Computed values

At the HSE06-D3(BJ) on r2SCAN+rVV10 geometries level, a parallel bilayer of Bi2Te3 in AbCaB BcAbC stacking (sites lettered from the bottom, anions in capitals) (remark: not checked against measurements; sensitive to the layer spacing, which this method didn't relax) shows an energy relative to AbCaB CaBcA stacking of 266.83 meV per unit cell.
At the rev-vdW-DF2 level, a parallel bilayer of Bi2Se3 midway between AbCaB CaBcA and AbCaB AbCaB stacking (sites lettered from the bottom, anions in capitals) (remark: not checked against measurements; sensitive to the choice of valence shells) shows an energy relative to AbCaB CaBcA stacking of 48.84 meV per unit cell and a d_int (distance between the layers' facing atomic planes) of 2.930 Å.